Computed values

crystal & symmetry & system & theory & remark & result \\
\hline
hexagonal InHf$_{2}$N & P6$_{3}$/mmc & +3% equibiaxial strain in (11$\bar{2}$0) & MS-B86bl & - & average DOS within approximately ±0.2 eV of the Fermi level 0.364 states/eV per atom; energy difference ΔE with respect to the unstrained lattice 26.16 meV per atom; average in-plane normal stress (+ tensile, − compressive) 8.229 GPa \\
hexagonal Rh$_{2}$Zr & P6$_{3}$/mmc & - & DFT-HSE06 & - & average DOS within approximately ±0.2 eV of the Fermi level 0.408 states/eV per atom \\
tetragonal ScYSi & P4/nmm & - & DFT-r2SCAN & - & average DOS within approximately ±0.2 eV of the Fermi level 0.766 states/eV per atom; Drude plasma energy ħω_p averaged over directions 2.337 eV; free-carrier plasma energy in the ab plane 2.259 eV; c-axis unscreened plasma energy 2.486 eV; (ρλ)_avg over directions 26.63 10⁻¹⁶ Ω m²; basal-plane ρλ 28.21 10⁻¹⁶ Ω m² \\
tetragonal AlZr$_{2}$ & I4/mcm & - & DFT-PBEsol & - & average DOS within approximately ±0.2 eV of the Fermi level 1.113 states/eV per atom \\
tetragonal NiRh$_{2}$Ti & P4/mmm & - & GAM & - & average DOS within approximately ±0.2 eV of the Fermi level 1.147 states/eV per atom; Fermi velocity averaged over the Fermi surface 2.772 10⁵ m/s \\
orthorhombic CrHf$_{2}$N & Immm & - & DFT (LDA) & - & average DOS within approximately ±0.2 eV of the Fermi level 0.822 states/eV per atom; Fermi velocity averaged over the Fermi surface 2.439 10⁵ m/s; maximum atom-resolved spin moment 0.000 μB \\
tetragonal Zn$_{3}$AuPd$_{2}$ & P4/mmm & under an applied pressure of 2.5 GPa & OFR2 & - & average DOS within approximately ±0.2 eV of the Fermi level 0.268 states/eV per atom \\
hexagonal Nb$_{3}$W$_{2}$C$_{5}$ & P$\bar{6}$m2 & fixed W$_{2}$Mo$_{3}$C$_{5}$ cell & DFT-HSE06 & - & average DOS within approximately ±0.2 eV of the Fermi level 0.390 states/eV per atom \\
zinc-blende cobalt mononitride & - & under an applied pressure of 9 GPa & HISS & - & average DOS within approximately ±0.2 eV of the Fermi level 0.590 states/eV per atom; Fermi velocity averaged over the Fermi surface 5.849 10⁵ m/s \\
white tin (tin) & - & - & DFT-r2SCAN & - & average DOS within approximately ±0.2 eV of the Fermi level 0.442 states/eV per atom; Fermi velocity averaged over the Fermi surface 13.26 10⁵ m/s; Drude plasma energy ħω_p averaged over directions 9.007 eV; free-carrier plasma energy in the ab plane 9.246 eV; c-axis unscreened plasma energy 8.509 eV; (ρλ)_avg over directions 8.711 10⁻¹⁶ Ω m² \\
orthorhombic Al$_{2}$Ti & Cmmm & -1% equibiaxial strain in (100) & DFT-r2SCAN & - & average DOS within approximately ±0.2 eV of the Fermi level 0.408 states/eV per atom; energy difference ΔE with respect to the unstrained lattice 2.388 meV per atom; average in-plane normal stress (+ tensile, − compressive) -2.505 GPa \\
tetragonal PdSr$_{2}$ & I4/mcm & - & HISS & - & average DOS within approximately ±0.2 eV of the Fermi level 0.369 states/eV per atom \\
orthorhombic IrHfSi$_{2}$ & Pmn2$_{1}$ & - & r2SCAN+rVV10 & - & average DOS within approximately ±0.2 eV of the Fermi level 0.370 states/eV per atom \\
Hf2OSe & P63/mmc & - & DFT-r2SCAN & - & average DOS within approximately ±0.2 eV of the Fermi level 0.235 states/eV per atom \\
tetragonal Mo$_{3}$Nb$_{5}$ & P4/mmm & under an applied pressure of 3 GPa & DFT-r2SCAN & - & average DOS within approximately ±0.2 eV of the Fermi level 0.737 states/eV per atom \\
rhombohedral niobium ditelluride & R3m & - & vdW-DF-cx & - & average DOS within approximately ±0.2 eV of the Fermi level 0.942 states/eV per atom; Fermi velocity averaged over the Fermi surface 2.463 10⁵ m/s \\
rhombohedral Al$_{3}$ZnSc$_{2}$ & R$\bar{3}$m & +1.5% equibiaxial strain in (0001) & DFT-HSE06 & - & average DOS within approximately ±0.2 eV of the Fermi level 0.561 states/eV per atom; energy difference ΔE with respect to the unstrained lattice 5.200 meV per atom; average in-plane normal stress (+ tensile, − compressive) 3.025 GPa \\
TiRh2Ga & I4/mmm & - & vdW-DF-C09 & - & average DOS within approximately ±0.2 eV of the Fermi level 0.307 states/eV per atom; Fermi velocity averaged over the Fermi surface 5.763 10⁵ m/s \\
cubic CoRhFeSi & F$\bar{4}$3m & uniaxial [001] strain of -1% & HSE12s & - & average DOS within approximately ±0.2 eV of the Fermi level 0.120 states/eV per atom; spin polarisation near the Fermi level 100 %; maximum atom-resolved spin moment 3.692 μB; energy difference ΔE with respect to the unstrained lattice 0.801 meV per atom; σ$_{uniaxial}$ (tensile > 0) -2.088 GPa \\
tetragonal ZnAgSrSi$_{2}$ & I$\bar{4}$m2 & - & DFT-HSE06 & - & average DOS within approximately ±0.2 eV of the Fermi level 0.177 states/eV per atom; G$_{VRH}$ 52.53 GPa; modulus of elasticity (Hill average) 126.4 GPa; single-crystal elastic constant C11 134.8 GPa; single-crystal elastic constant C12 30.29 GPa; single-crystal elastic constant C13 41.49 GPa \\
CaLaNi2Si4 & Amm2 & +3% biaxial strain in the (100) plane & DFT-r2SCAN & - & average DOS within approximately ±0.2 eV of the Fermi level 0.410 states/eV per atom; energy difference ΔE with respect to the unstrained lattice 18.60 meV per atom; average in-plane normal stress (+ tensile, − compressive) 5.401 GPa \\
orthorhombic CoHf$_{2}$N & Cmcm & uniaxial [010] strain of -2.4% & DFT-HSE06 & - & average DOS within approximately ±0.2 eV of the Fermi level 0.339 states/eV per atom; energy difference ΔE with respect to the unstrained lattice 6.647 meV per atom; σ$_{uniaxial}$ (tensile > 0) -6.650 GPa \\
orthorhombic MoTi$_{3}$Si$_{2}$ & Fmm2 & - & r2SCAN+SOC & - & average DOS within approximately ±0.2 eV of the Fermi level 0.728 states/eV per atom \\
TiCu4Al3 & I4/mmm & - & AM05 & - & average DOS within approximately ±0.2 eV of the Fermi level 0.564 states/eV per atom \\
monoclinic Al$_{5}$CuCo & Cm & - & DFT-HSE06 & - & average DOS within approximately ±0.2 eV of the Fermi level 0.326 states/eV per atom \\
MoTi3N4 & Pmmm & - & DFT-r2SCAN & - & average DOS within approximately ±0.2 eV of the Fermi level 0.495 states/eV per atom \\
tetragonal CoW$_{2}$Ta$_{3}$ & P4/mmm & - & WC & - & average DOS within approximately ±0.2 eV of the Fermi level 0.857 states/eV per atom \\
tetragonal SnAl$_{4}$Pt & P4/mmm & fixed PtAl$_{4}$Ge cell & DFT-HSE06 & - & average DOS within approximately ±0.2 eV of the Fermi level 0.149 states/eV per atom \\
cubic NbFeF$_{6}$ & Fm$\bar{3}$m & - & MVS & - & average DOS within approximately ±0.2 eV of the Fermi level 0.609 states/eV per atom; spin polarisation near the Fermi level -100 %; maximum atom-resolved spin moment 3.805 μB \\
trigonal Pd$_{2}$ZrLaSb$_{2}$ & P$\bar{3}$m1 & - & r2SCAN+SOC & doubtful: the average over energy may be far from the value at the Fermi level itself, and can even change the other way & average DOS within approximately ±0.2 eV of the Fermi level 0.512 states/eV per atom \\
ScPdSi & P63/mmc & - & LAK & doubtful & average DOS within approximately ±0.2 eV of the Fermi level 0.463 states/eV per atom \\
tetragonal Zn$_{3}$HfCd$_{2}$ & P4/mmm & fixed Mg$_{2}$HfZn$_{3}$ cell & DFT-HSE06 & - & average DOS within approximately ±0.2 eV of the Fermi level 0.226 states/eV per atom \\